Simulation summary

Crystal  System  Functional  Remark  Result
gaseous CHCl2Br  name: bromodichloromethane  G0W0@ωB97X-D3(BJ)//ωB97X-D3(BJ)  -  BE of occupied level 1 (levels counted from the highest, degeneracies grouped) 11.1 eV; BE of occupied level 2 (levels counted from the highest, degeneracies grouped) 11.9 eV; BE of occupied level 3 (levels counted from the highest, degeneracies grouped) 12.6 eV; BE of occupied level 4 (levels counted from the highest, degeneracies grouped) 15.6 eV; BE of occupied level 5 (levels counted from the highest, degeneracies grouped) 16.0 eV; BE of occupied level 6 (levels counted from the highest, degeneracies grouped) 17.0 eV
gaseous FeI2(CO)2  name: dicarbonyldiiodoiron  G0W0@ωB97X-D3(BJ)//ωB97X-D3(BJ)  not checked against measurements; a ground state's spin is unsure  BE of occupied level 1 (levels counted from the highest, degeneracies grouped) 9.2 eV; BE of occupied level 2 (levels counted from the highest, degeneracies grouped) 9.3 eV; BE of occupied level 3 (levels counted from the highest, degeneracies grouped) 9.4 eV; BE of occupied level 4 (levels counted from the highest, degeneracies grouped) 9.5 eV; BE of occupied level 5 (levels counted from the highest, degeneracies grouped) 9.5 eV; BE of occupied level 6 (levels counted from the highest, degeneracies grouped) 9.5 eV
gaseous AlBr3(SMe2)  name: tribromo(dimethyl sulfide)aluminium  G0W0@ωB97X-D3(BJ)//ωB97X-D3(BJ)  -  BE of occupied level 1 (levels counted from the highest, degeneracies grouped) 10.1 eV
gaseous YCl2(NEtMe)  name: dichloro(ethylmethylamido)yttrium  G0W0@ωB97X-D3(BJ)//ωB97X-D3(BJ)  not checked against measurements  BE of occupied level 1 (levels counted from the highest, degeneracies grouped) 8.7 eV; BE of occupied level 2 (levels counted from the highest, degeneracies grouped) 10.9 eV; BE of occupied level 3 (levels counted from the highest, degeneracies grouped) 11.2 eV; BE of occupied level 4 (levels counted from the highest, degeneracies grouped) 11.4 eV; BE of occupied level 5 (levels counted from the highest, degeneracies grouped) 11.7 eV; BE of occupied level 6 (levels counted from the highest, degeneracies grouped) 12.2 eV
gaseous GeH2(iBu)  name: dihydrido(isobutyl)germanium  G0W0@ωB97X-D3(BJ)//ωB97X-D3(BJ)  not checked against measurements  BE of occupied level 1 (levels counted from the highest, degeneracies grouped) 8.0 eV; BE of occupied level 2 (levels counted from the highest, degeneracies grouped) 10.5 eV; BE of occupied level 3 (levels counted from the highest, degeneracies grouped) 10.8 eV; BE of occupied level 4 (levels counted from the highest, degeneracies grouped) 11.6 eV; BE of occupied level 5 (levels counted from the highest, degeneracies grouped) 11.8 eV; BE of occupied level 6 (levels counted from the highest, degeneracies grouped) 12.0 eV
gaseous SnCl2(SMe2)  name: dichloro(dimethyl sulfide)tin  G0W0@ωB97X-D3(BJ)//ωB97X-D3(BJ)  -  BE of occupied level 1 (levels counted from the highest, degeneracies grouped) 9.0 eV
gaseous MoO2Cl2(OH2)  name: aquadichlorodioxomolybdenum  G0W0@ωB97X-D3(BJ)//ωB97X-D3(BJ)  not checked against measurements  BE of occupied level 1 (levels counted from the highest, degeneracies grouped) 11.8 eV; BE of occupied level 2 (levels counted from the highest, degeneracies grouped) 11.8 eV; BE of occupied level 3 (levels counted from the highest, degeneracies grouped) 12.0 eV; BE of occupied level 4 (levels counted from the highest, degeneracies grouped) 12.1 eV; BE of occupied level 5 (levels counted from the highest, degeneracies grouped) 12.3 eV; BE of occupied level 6 (levels counted from the highest, degeneracies grouped) 12.8 eV
gaseous CF3OH  name: trifluoromethanol  G0W0@ωB97X-D3(BJ)//ωB97X-D3(BJ)  -  BE of occupied level 1 (levels counted from the highest, degeneracies grouped) 13.9 eV; BE of occupied level 2 (levels counted from the highest, degeneracies grouped) 15.4 eV; BE of occupied level 3 (levels counted from the highest, degeneracies grouped) 15.7 eV; BE of occupied level 4 (levels counted from the highest, degeneracies grouped) 16.4 eV; BE of occupied level 5 (levels counted from the highest, degeneracies grouped) 17.3 eV; BE of occupied level 6 (levels counted from the highest, degeneracies grouped) 17.8 eV
gaseous ZrCpMe3  name: (cyclopentadienyl)trimethylzirconium  G0W0@ωB97X-D3(BJ)//ωB97X-D3(BJ)  not checked against measurements  BE of occupied level 1 (levels counted from the highest, degeneracies grouped) 9.0 eV; BE of occupied level 2 (levels counted from the highest, degeneracies grouped) 9.4 eV; BE of occupied level 3 (levels counted from the highest, degeneracies grouped) 9.5 eV; BE of occupied level 4 (levels counted from the highest, degeneracies grouped) 13.2 eV; BE of occupied level 5 (levels counted from the highest, degeneracies grouped) 13.4 eV; BE of occupied level 6 (levels counted from the highest, degeneracies grouped) 13.5 eV
gaseous WO2(OtBu)2  name: bis(tert-butoxo)dioxotungsten  G0W0@ωB97X-D3(BJ)//ωB97X-D3(BJ)  not checked against measurements  BE of occupied level 1 (levels counted from the highest, degeneracies grouped) 10.6 eV; BE of occupied level 2 (levels counted from the highest, degeneracies grouped) 11.0 eV; BE of occupied level 3 (levels counted from the highest, degeneracies grouped) 11.2 eV; BE of occupied level 4 (levels counted from the highest, degeneracies grouped) 12.1 eV; BE of occupied level 5 (levels counted from the highest, degeneracies grouped) 12.4 eV; BE of occupied level 6 (levels counted from the highest, degeneracies grouped) 12.7 eV
gaseous SnH2(CO)  name: carbonyldihydridotin  G0W0@ωB97X-D3(BJ)//ωB97X-D3(BJ)  -  BE of occupied level 1 (levels counted from the highest, degeneracies grouped) 8.6 eV
gaseous Zr(SiMe3)(OMe)3  name: trimethoxo(trimethylsilyl)zirconium  G0W0@ωB97X-D3(BJ)//ωB97X-D3(BJ)  not checked against measurements  BE of occupied level 1 (levels counted from the highest, degeneracies grouped) 7.6 eV; BE of occupied level 2 (levels counted from the highest, degeneracies grouped) 10.2 eV; BE of occupied level 3 (levels counted from the highest, degeneracies grouped) 10.3 eV; BE of occupied level 4 (levels counted from the highest, degeneracies grouped) 10.7 eV; BE of occupied level 5 (levels counted from the highest, degeneracies grouped) 11.1 eV; BE of occupied level 6 (levels counted from the highest, degeneracies grouped) 13.1 eV
gaseous Rh(C4H6)  name: (butadiene)rhodium  G0W0@ωB97X-D3(BJ)//ωB97X-D3(BJ)  not checked against measurements  BE of occupied level 1 (levels counted from the highest, degeneracies grouped) 6.4 eV; BE of occupied level 2 (levels counted from the highest, degeneracies grouped) 7.0 eV; BE of occupied level 3 (levels counted from the highest, degeneracies grouped) 7.5 eV; BE of occupied level 4 (levels counted from the highest, degeneracies grouped) 7.7 eV; BE of occupied level 5 (levels counted from the highest, degeneracies grouped) 8.0 eV; BE of occupied level 6 (levels counted from the highest, degeneracies grouped) 8.2 eV
gaseous SeBr4  name: selenium tetrabromide  G0W0@ωB97X-D3(BJ)//ωB97X-D3(BJ)  -  BE of occupied level 1 (levels counted from the highest, degeneracies grouped) 9.5 eV; BE of occupied level 2 (levels counted from the highest, degeneracies grouped) 10.1 eV; BE of occupied level 3 (levels counted from the highest, degeneracies grouped) 10.3 eV; BE of occupied level 4 (levels counted from the highest, degeneracies grouped) 11.7 eV; BE of occupied level 5 (levels counted from the highest, degeneracies grouped) 12.3 eV; BE of occupied level 6 (levels counted from the highest, degeneracies grouped) 14.7 eV
gaseous NbOCl2  name: dichlorooxoniobium  G0W0@ωB97X-D3(BJ)//ωB97X-D3(BJ)  not checked against measurements  BE of occupied level 1 (levels counted from the highest, degeneracies grouped) 9.2 eV; BE of occupied level 2 (levels counted from the highest, degeneracies grouped) 12.2 eV; BE of occupied level 3 (levels counted from the highest, degeneracies grouped) 12.4 eV; BE of occupied level 4 (levels counted from the highest, degeneracies grouped) 12.6 eV; BE of occupied level 5 (levels counted from the highest, degeneracies grouped) 12.8 eV; BE of occupied level 6 (levels counted from the highest, degeneracies grouped) 13.6 eV
gaseous IrCl3  name: iridium trichloride  G0W0@ωB97X-D3(BJ)//ωB97X-D3(BJ)  not checked against measurements  BE of occupied level 1 (levels counted from the highest, degeneracies grouped) 9.6 eV; BE of occupied level 2 (levels counted from the highest, degeneracies grouped) 9.9 eV; BE of occupied level 3 (levels counted from the highest, degeneracies grouped) 10.2 eV; BE of occupied level 4 (levels counted from the highest, degeneracies grouped) 10.4 eV; BE of occupied level 5 (levels counted from the highest, degeneracies grouped) 10.6 eV; BE of occupied level 6 (levels counted from the highest, degeneracies grouped) 11.5 eV
gaseous Ti(NMe2)2(OH)  name: bis(dimethylamido)(hydroxo)titanium  G0W0@ωB97X-D3(BJ)//ωB97X-D3(BJ)  not checked against measurements  BE of occupied level 1 (levels counted from the highest, degeneracies grouped) 6.6 eV; BE of occupied level 2 (levels counted from the highest, degeneracies grouped) 8.2 eV; BE of occupied level 3 (levels counted from the highest, degeneracies grouped) 8.4 eV; BE of occupied level 4 (levels counted from the highest, degeneracies grouped) 10.7 eV; BE of occupied level 5 (levels counted from the highest, degeneracies grouped) 10.7 eV; BE of occupied level 6 (levels counted from the highest, degeneracies grouped) 11.2 eV
gaseous ZrCl(OMe)2  name: chlorodimethoxozirconium  G0W0@ωB97X-D3(BJ)//ωB97X-D3(BJ)  not checked against measurements  BE of occupied level 1 (levels counted from the highest, degeneracies grouped) 6.7 eV; BE of occupied level 2 (levels counted from the highest, degeneracies grouped) 10.9 eV; BE of occupied level 3 (levels counted from the highest, degeneracies grouped) 11.2 eV; BE of occupied level 4 (levels counted from the highest, degeneracies grouped) 11.4 eV; BE of occupied level 5 (levels counted from the highest, degeneracies grouped) 11.4 eV; BE of occupied level 6 (levels counted from the highest, degeneracies grouped) 11.4 eV
gaseous NbMe5  name: pentamethylniobium  G0W0@ωB97X-D3(BJ)//ωB97X-D3(BJ)  not checked against measurements  BE of occupied level 1 (levels counted from the highest, degeneracies grouped) 9.2 eV; BE of occupied level 2 (levels counted from the highest, degeneracies grouped) 10.1 eV; BE of occupied level 3 (levels counted from the highest, degeneracies grouped) 10.7 eV; BE of occupied level 4 (levels counted from the highest, degeneracies grouped) 12.4 eV; BE of occupied level 5 (levels counted from the highest, degeneracies grouped) 13.1 eV; BE of occupied level 6 (levels counted from the highest, degeneracies grouped) 13.5 eV
gaseous AsCl2(NEt2)  name: dichloro(diethylamino)arsine  G0W0@ωB97X-D3(BJ)//ωB97X-D3(BJ)  -  BE of occupied level 1 (levels counted from the highest, degeneracies grouped) 9.2 eV; BE of occupied level 2 (levels counted from the highest, degeneracies grouped) 10.2 eV; BE of occupied level 3 (levels counted from the highest, degeneracies grouped) 11.1 eV; BE of occupied level 4 (levels counted from the highest, degeneracies grouped) 11.6 eV; BE of occupied level 5 (levels counted from the highest, degeneracies grouped) 12.3 eV; BE of occupied level 6 (levels counted from the highest, degeneracies grouped) 12.9 eV
gaseous VH3  name: vanadium trihydride  G0W0@ωB97X-D3(BJ)//ωB97X-D3(BJ)  not checked against measurements  BE of occupied level 1 (levels counted from the highest, degeneracies grouped) 10.0 eV; BE of occupied level 2 (levels counted from the highest, degeneracies grouped) 10.7 eV; BE of occupied level 3 (levels counted from the highest, degeneracies grouped) 10.9 eV; BE of occupied level 4 (levels counted from the highest, degeneracies grouped) 11.9 eV; BE of occupied level 5 (levels counted from the highest, degeneracies grouped) 12.0 eV
gaseous WCp2H  name: bis(cyclopentadienyl)hydridotungsten  G0W0@ωB97X-D3(BJ)//ωB97X-D3(BJ)  not checked against measurements  BE of occupied level 1 (levels counted from the highest, degeneracies grouped) 5.8 eV; BE of occupied level 2 (levels counted from the highest, degeneracies grouped) 6.2 eV; BE of occupied level 3 (levels counted from the highest, degeneracies grouped) 6.5 eV; BE of occupied level 4 (levels counted from the highest, degeneracies grouped) 8.9 eV; BE of occupied level 5 (levels counted from the highest, degeneracies grouped) 9.1 eV; BE of occupied level 6 (levels counted from the highest, degeneracies grouped) 9.6 eV
gaseous Si(NH2)(OMe)3  name: aminotrimethoxysilane  G0W0@ωB97X-D3(BJ)//ωB97X-D3(BJ)  -  BE of occupied level 1 (levels counted from the highest, degeneracies grouped) 10.1 eV; BE of occupied level 2 (levels counted from the highest, degeneracies grouped) 10.9 eV; BE of occupied level 3 (levels counted from the highest, degeneracies grouped) 11.3 eV; BE of occupied level 4 (levels counted from the highest, degeneracies grouped) 11.6 eV; BE of occupied level 5 (levels counted from the highest, degeneracies grouped) 11.9 eV; BE of occupied level 6 (levels counted from the highest, degeneracies grouped) 12.2 eV
gaseous AsH2(NCO)  name: (isocyanato)arsine  G0W0@ωB97X-D3(BJ)//ωB97X-D3(BJ)  -  BE of occupied level 1 (levels counted from the highest, degeneracies grouped) 10.2 eV; BE of occupied level 2 (levels counted from the highest, degeneracies grouped) 11.0 eV; BE of occupied level 3 (levels counted from the highest, degeneracies grouped) 12.6 eV; BE of occupied level 4 (levels counted from the highest, degeneracies grouped) 13.9 eV; BE of occupied level 5 (levels counted from the highest, degeneracies grouped) 15.6 eV; BE of occupied level 6 (levels counted from the highest, degeneracies grouped) 16.1 eV